First-principles data

formula  space group  case  method  remark  result
Mo3B  Cmcm  -  DFT (PBEsol)  -  average DOS within approximately ±0.2 eV of the Fermi level 0.668 states/eV per atom
IrRhPd2  C2/m  -  DFT (PBEsol)  -  unit-cell parameter a 8.983 Å; lattice constant b 2.713 Å; lattice constant c 4.699 Å; theoretical density 14.96 g/cm^3; average nearest-neighbour interatomic distance 2.698 Å; β (conventional cell) 100.0 degrees
Bi2Se2Te  -  2D form, -1% biaxial strain in its plane  DFT (PBE)  -  calculated VBM–CBM gap 1.1 eV
ordered PbHf0.5Zr0.5O3  P4mm  -  DFT (r2SCAN)  -  unit-cell parameter a 5.834 Å; lattice constant c 4.226 Å; theoretical density 9.004 g/cm^3; average nearest-neighbour interatomic distance 2.133 Å
ordered Cd0.25Hg0.25Zn0.5Se  P3m1  +2% biaxial strain in the (0001) plane  Stillinger-Weber (force field)  -  strain energy 7.385 meV per atom; average in-plane normal stress (+ tensile, − compressive) 2.317 GPa
MnFe3  C2/m  at 2 GPa  DFT (LDA)  -  net spin moment 0.0 μ_B/atom
W3ReSe2Te6  Pm  -  PBE+D3(BJ)  -  heat of formation -0.1 eV per atom
LiReSbBi  I4/mmm  -  DFT (PBE)  doubtful  net spin moment 0.1 μ_B/atom
ZrMn4P2  P4_2/mnm  -  DFT (PBE)  -  net spin moment 0.0 μ_B/atom
In2B2P3As  Pmm2  -  SCAN  -  average DOS within approximately ±0.2 eV of the Fermi level 0.040 states/eV per atom
NiAl3  R-3m  +0.75% biaxial strain in the (0001) plane  DFT (PBEsol)  -  atomic volume 14 A^3/atom
Ge3Si  R3m  +1.2% biaxial strain in the (11-20) plane  GFN1-xTB (tight binding)  -  strain energy 2.885 meV per atom; average in-plane normal stress (+ tensile, − compressive) 1.607 GPa